Calculated properties

1. the reaction CH3CH2OH* → CH2CH2OH* + H* on Ru(0001) precovered with 1.3 cod per nm², 1.59 nm² cell, cod: 1,5-cyclooctadiene: harmonic transition-state theory on rev-vdW-DF2 (remark: this method missed its lab check on clean surfaces' barriers; any barrier to entering the layer is left out) log10 of the reactive sticking coefficient at 300 °C, neglecting site blocking by the layer -3.2
2. HCOOH(ads) → COOH(ads) + H(ads) on Mo(110) at a N(CH3)2 precoverage of 2.7 nm⁻², slab area 1.12 × 10⁻¹⁴ cm² per cell: harmonic transition-state theory on rev-vdW-DF2 (remark: this method missed its lab check on clean surfaces' barriers; any barrier to entering the layer is left out) log10 of the reactive sticking coefficient at 300 °C, neglecting site blocking by the layer 0.0